Computed values

r²SCAN with HSE06 band edges gives P on Al's site in zinc-blende AlP [F-43m] an unpaired-electron count n_unp at a net charge of +2 of 0.00, an unpaired-electron count n_unp at a net charge of +1 of 1, an unpaired-electron count n_unp at a net charge of 0 of 0.00 and an unpaired-electron count n_unp at a net charge of -1 of 1.

r²SCAN with HSE06 band edges predicts that a vacancy on the selenium sublattice (V_{Se}) in CaGa2Se4 [Fddd] (32h site at (0.0, 0.25, 0.66)) (remark: further charges may be stable) has an unpaired-electron count n_unp at a net charge of +2 of 0.00, an unpaired-electron count n_unp at a net charge of 0 of 0.00, an unpaired-electron count n_unp at a net charge of -1 of 1 and an unpaired-electron count n_unp at a net charge of -2 of 0.00.

r²SCAN with HSE06 band edges gives interstitial P in zinc-blende GaAs [F-43m] an unpaired-electron count n_unp at a net charge of +1 of 0.00, an unpaired-electron count n_unp at a net charge of 0 of 1 and an unpaired-electron count n_unp at a net charge of -1 of 0.00.

r²SCAN with HSE06 band edges gives a nitrogen substitutional on sulfur (N_{S}) in Au3S3Sb [R3c] an unpaired-electron count n_unp at a net charge of 0 of 1 and an unpaired-electron count n_unp at a net charge of -1 of 0.00.

r²SCAN with HSE06 band edges predicts that interstitial zirconium (Zr_{i}) in La2O7Zr2 [C2/m] (remark: further charges may be stable) has an unpaired-electron count n_unp at a net charge of -3 of 1.

r²SCAN with HSE06 band edges predicts that an oxygen substitutional on fluorine (O_{F}) in cubic F10KY3 (32f site, fractional coordinates 0.39, 0.39, 0.39) has an unpaired-electron count n_unp at a net charge of +3 of 0.00, an unpaired-electron count n_unp at a net charge of +2 of 1, an unpaired-electron count n_unp at a net charge of 0 of 1 and an unpaired-electron count n_unp at a net charge of -1 of 0.00.

r²SCAN with HSE06 band edges predicts that Ga on Si's site in AgGaSiS4 [I-4] (remark: further charges may be stable) has an unpaired-electron count n_unp at a net charge of 0 of 1 and an unpaired-electron count n_unp at a net charge of -1 of 0.00.

r²SCAN with HSE06 band edges predicts that a vacancy on the tungsten sublattice (V_{W}) in O22Sn5W8 [P63/m] (site multiplicity 12, Wyckoff letter i, coordinates 0.06, 0.22, 0.56) (remark: further charges may be stable) has an unpaired-electron count n_unp at a net charge of +4 of 0.00, an unpaired-electron count n_unp at a net charge of +2 of 0.00, an unpaired-electron count n_unp at a net charge of 0 of 0.00, an unpaired-electron count n_unp at a net charge of -1 of 1, an unpaired-electron count n_unp at a net charge of -2 of 0.00 and an unpaired-electron count n_unp at a net charge of -4 of 0.00.

r²SCAN with HSE06 band edges gives a nitrogen substitutional on sulfur (N_{S}) in S2Sn [Fd-3m] an unpaired-electron count n_unp at a net charge of +3 of 0.00, an unpaired-electron count n_unp at a net charge of +2 of 1, an unpaired-electron count n_unp at a net charge of +1 of 0.00, an unpaired-electron count n_unp at a net charge of 0 of 1 and an unpaired-electron count n_unp at a net charge of -1 of 0.00.

r²SCAN with HSE06 band edges predicts that ruthenium on a lattice site (Ru_{Ge}) in α-Ge (remark: further charges may be stable) has an unpaired-electron count n_unp at a net charge of 0 of 0.00 and an unpaired-electron count n_unp at a net charge of -1 of 1.

r²SCAN+rVV10 with HSE06 band edges gives I vacancy in TaI2Cl3 [P-1] (site 2i at 0.5 0.61 0.35) (remark: further charges may be stable) an unpaired-electron count n_unp at a net charge of +1 of 0.00 and an unpaired-electron count n_unp at a net charge of 0 of 1.

r²SCAN with HSE06 band edges predicts that the manganese interstitial (Mn_{i}) in cubic O3Y2 has an unpaired-electron count n_unp at a net charge of +4 of 3, an unpaired-electron count n_unp at a net charge of +3 of 4, an unpaired-electron count n_unp at a net charge of +2 of 5, an unpaired-electron count n_unp at a net charge of +1 of 4 and an unpaired-electron count n_unp at a net charge of -1 of 2.

r²SCAN with HSE06 band edges predicts that a vacancy on the titanium sublattice (V_{Ti}) in tetragonal perovskite BaO3Ti (remark: By its imaginary polar vibration the perfect crystal would distort at 0 K, and these numbers are for the undistorted form) has an unpaired-electron count n_unp at a net charge of +2 of 0.00, an unpaired-electron count n_unp at a net charge of +1 of 1 and an unpaired-electron count n_unp at a net charge of -4 of 0.00.

r²SCAN with HSE06 band edges gives a vacancy on the zirconium sublattice (V_{Zr}) in CaO6Y2Zr [R3] an unpaired-electron count n_unp at a net charge of -3 of 1 and an unpaired-electron count n_unp at a net charge of -4 of 0.00.

r²SCAN+rVV10 with HSE06 band edges predicts that As vacancy in K3BAs2 [C2/c] (remark: further charges may be stable) has an unpaired-electron count n_unp at a net charge of +1 of 0.00 and an unpaired-electron count n_unp at a net charge of 0 of 1.

r²SCAN with HSE06 band edges gives As on Se's site in Na2PtSe2 [Cmc21] (site 4a at 0 0.22 0.5) (remark: further charges may be stable) an unpaired-electron count n_unp at a net charge of 0 of 1 and an unpaired-electron count n_unp at a net charge of -1 of 0.00.

r²SCAN with HSE06 band edges gives interstitial oxygen (O_{i}) in majindeite (Mg2Mo3O8) (remark: further charges may be stable) an unpaired-electron count n_unp at a net charge of 0 of 0.00, an unpaired-electron count n_unp at a net charge of -1 of 1 and an unpaired-electron count n_unp at a net charge of -2 of 0.00.

r²SCAN with HSE06 band edges gives antimony on the copper site (Sb_{Cu}) in bytízite (Cu3SbSe3) (Wyckoff site 4c, atomic coordinates 0.21, 0.25, 0.05) (remark: further charges may be stable) an unpaired-electron count n_unp at a net charge of +2 of 0.00, an unpaired-electron count n_unp at a net charge of 0 of 0.00, an unpaired-electron count n_unp at a net charge of -1 of 1 and an unpaired-electron count n_unp at a net charge of -2 of 0.00.

r²SCAN with HSE06 band edges gives Te vacancy in Ag2TeS3 [Cc] (remark: further charges may be stable) an unpaired-electron count n_unp at a net charge of +2 of 0.00, an unpaired-electron count n_unp at a net charge of +1 of 1, an unpaired-electron count n_unp at a net charge of 0 of 0.00, an unpaired-electron count n_unp at a net charge of -2 of 0.00, an unpaired-electron count n_unp at a net charge of -3 of 1 and an unpaired-electron count n_unp at a net charge of -4 of 0.00.

r²SCAN with HSE06 band edges predicts that strontium on the zinc site (Sr_{Zn}) in S3Sr2Zn [Pnma] has an unpaired-electron count n_unp at a net charge of +1 of 1 and an unpaired-electron count n_unp at a net charge of 0 of 0.00.

r²SCAN with HSE06 band edges gives copper on the lutetium site (Cu_{Lu}) in CuLuS3Sr [Cmcm] (remark: further charges may be stable) an unpaired-electron count n_unp at a net charge of -1 of 1 and an unpaired-electron count n_unp at a net charge of -2 of 0.00.

r²SCAN+rVV10 with HSE06 band edges gives a lithium substitutional on magnesium (Li_{Mg}) in Mg3Te4Zn [P-43m] (remark: further charges may be stable) an unpaired-electron count n_unp at a net charge of 0 of 1 and an unpaired-electron count n_unp at a net charge of -1 of 0.00.

r²SCAN+rVV10 with HSE06 band edges gives a fluorine substitutional on sulfur (F_{S}) in AgNbRb2S4 [Fddd] an unpaired-electron count n_unp at a net charge of +1 of 0.00, an unpaired-electron count n_unp at a net charge of 0 of 1 and an unpaired-electron count n_unp at a net charge of -1 of 0.00.

r²SCAN+rVV10 with HSE06 band edges gives Si on Al's site in MgInAlTe4 [I-4] an unpaired-electron count n_unp at a net charge of +1 of 0.00, an unpaired-electron count n_unp at a net charge of 0 of 1 and an unpaired-electron count n_unp at a net charge of -1 of 0.00.